1. Ir(111) slab with a p(2×2) array of O adatoms in threefold fcc positions (¼ monolayer), Si atom (in C3H9Si; bonded to 3 C, and to O of the surface) of reacted SiHMe3 (split into C3H9Si (on O) and H (on O)), surface coverage 0.98 nm⁻²: r2SCAN+rVV10 (remark: other products may be lower) shortest Si-C bond distance 1.85 Å, longest Si–C bond length 1.86 Å, adsorbate–surface Si–O bond length 1.71 Å, height along the surface normal, measured from the adsorbate-free slab's topmost heavy atom 2.3 Å
2. clean RuAl(110) slab, Si atom (bonded to 2 C and 2 Cl) of intact adsorbed SiMe2Cl2, surface coverage 1.00 nm⁻²: r2SCAN+rVV10 (remark: at best metastable, as a reacted form is lower) shortest Si-C bond distance 1.84 Å, longest Si–C bond length 1.85 Å, Si-Cl bond distance 2.08 Å, height along the surface normal, measured from the adsorbate-free slab's topmost heavy atom 3.7 Å
3. clean GaN(101̄0) slab, Si atom (in C3H9Si; bonded to 3 C, and to N of the surface) of the adsorbed product of the step SiMe3(NMe2) → SiMe3* + NMe2*, surface coverage 1.01 nm⁻²: r2SCAN+rVV10 (remark: the product may have lower forms) shortest Si-C bond distance 1.86 Å, longest Si–C bond length 1.91 Å, adsorbate–surface Si–N bond length 1.80 Å, height along the surface normal, measured from the adsorbate-free slab's topmost heavy atom 1.9 Å
4. hydroxylated monoclinic ZrO₂(1̄11) surface (4.5 bridging OH/nm²), Si atom (in C3H9Si; bonded to 3 C, and to O of the surface) of the adsorbed product of the step O-H* + SiMe3(NMe2) → O-SiMe3* + HNMe2, surface coverage 0.75 nm⁻²: r2SCAN+rVV10 (remark: the product may have lower forms) shortest Si-C bond distance 1.86 Å, longest Si–C bond length 1.87 Å, adsorbate–surface Si–O bond length 1.65 Å, height along the surface normal, measured from the adsorbate-free slab's topmost heavy atom 1.4 Å
5. (110)-oriented GaAs whose outermost Ga atoms each carry one OH and whose outermost As atoms each carry one H, Si atom (in C3H9Si; bonded to 3 C, and to O of the surface) of the adsorbed product of the step O-H* + SiMe3(NMe2) → O-SiMe3* + HNMe2, surface coverage 0.74 nm⁻²: r2SCAN+rVV10 (remark: the surface is metastable, as it has a lower form; the product may have lower forms) shortest Si-C bond distance 1.86 Å, longest Si–C bond length 1.88 Å, adsorbate–surface Si–O bond length 1.64 Å, height along the surface normal, measured from the adsorbate-free slab's topmost heavy atom 1.5 Å
6. adsorbate-free Si(100) with buckled Si-Si dimers in a p(2×2) arrangement, Si atom (bonded to 3 C and N) of intact adsorbed SiMe3(NMe2), surface coverage 0.85 nm⁻²: r2SCAN+rVV10 shortest Si-C bond distance 1.86 Å, longest Si–C bond length 1.87 Å, Si-N bond distance 1.86 Å, height along the surface normal, measured from the adsorbate-free slab's topmost heavy atom 2.6 Å
7. bare NiSi(010), in the setting Pnma, whose b is the shortest axis, Si atom (bonded to 3 C and Cl) of intact adsorbed SiMe3Cl, coverage 0.89 per nm²: r2SCAN+rVV10 (remark: the thin slab distorts; the surface is metastable, as it has a lower form; at best metastable, as a reacted form is lower) shortest Si-C bond distance 1.85 Å, longest Si–C bond length 1.86 Å, Si-Cl bond distance 2.13 Å, height along the surface normal, measured from the adsorbate-free slab's topmost heavy atom 3.8 Å
8. bare β-Si₃N₄ (0001) surface, Si atom (in C3H8Si; bonded to 3 C, and to N of the surface) of reacted SiMe3Cl (split into C3H8Si (on N and Si), H (on N) and Cl (on Si)), surface coverage 0.67 nm⁻²: r2SCAN+rVV10 (remark: the surface is metastable, as it has a lower form; other products may be lower) shortest Si-C bond distance 1.86 Å, longest Si–C bond length 1.88 Å, adsorbate–surface Si–N bond length 1.80 Å, height along the surface normal, measured from the adsorbate-free slab's topmost heavy atom 1.4 Å
9. clean AlN(101̄0) slab, Si atom (bonded to 3 C and Cl) of intact adsorbed SiMe3Cl, surface coverage 1.08 nm⁻²: r2SCAN+rVV10 (remark: at best metastable, as a reacted form is lower) shortest Si-C bond distance 1.85 Å, longest Si–C bond length 1.86 Å, Si-Cl bond distance 2.17 Å, height along the surface normal, measured from the adsorbate-free slab's topmost heavy atom 3.5 Å
10. bare (0001) surface of α-Al₂O₃, Si atom (in C3H9Si; bonded to 3 C, and to O of the surface) of the adsorbed product of the step SiMe3Cl → SiMe3* + Cl*, surface coverage 0.73 nm⁻²: r2SCAN+rVV10 (remark: the product may have lower forms) shortest Si-C bond distance 1.85 Å, longest Si–C bond length 1.90 Å, adsorbate–surface Si–O bond length 1.72 Å, height along the surface normal, measured from the adsorbate-free slab's topmost heavy atom 1.8 Å
11. amorphous SiO2 with 4.1 OH per nm², Si atom (in C7H20NSi, which has no bond to the surface; bonded to 3 C and N) of reacted SiMe3(NEt2) (turned into C7H20NSi (with H from the slab, with no bond to the surface)), coverage 0.69 per nm²: r2SCAN+rVV10 (remark: one small patch, and a learned potential made the glass; the surface is metastable, as it has a lower form; other products may be lower) shortest Si-C bond distance 1.85 Å, longest Si–C bond length 1.86 Å, Si-N bond distance 1.85 Å, height along the surface normal, measured from the adsorbate-free slab's topmost heavy atom 0.7 Å
12. fluorinated monoclinic HfO2(001), with 7.6 bridging F per nm², Si atom (in C3H9Si; bonded to 3 C, and to O of the surface) of reacted SiMe3Cl (split into C3H9Si (on O) and Cl (on Hf)), coverage 0.95 per nm²: r2SCAN+rVV10 (remark: one of several forms of this termination; the surface is metastable, as it has a lower form; other products may be lower) shortest Si-C bond distance 1.86 Å, longest Si–C bond length 1.87 Å, adsorbate–surface Si–O bond length 1.72 Å, height along the surface normal, measured from the adsorbate-free slab's topmost heavy atom 1.6 Å